HfS2 (Fd-3m) (+1% biaxial strain in the (111) plane) was studied in DFT (PBE), where its electron effective mass m* equals 0.33 m_0.